Zn3SiGe2S9, sheet | DFT-PBEsol (remark: doubtful) | workfunction 6.7 eV
Ti2NbN3 in I4/mmm, (001) surface, 12.8 Å film | r2SCAN+rVV10 | workfunction 3.2 eV